Calculated properties

## cubic BN, S_N–C_N center, charge +1, spin 1/2, about Cs symmetry, nucleus: B with 2 N at 1.52 Å, 1 C at 1.57 Å and 1 S at 1.81 Å, 1.57 Å from the atom with the most spin
r2SCAN on HSE06 geometries results
quadrupole coupling eQVzz/h of ¹¹B: 1.85 MHz
net spin on the atom (in its Voronoi cell): 0.037 electrons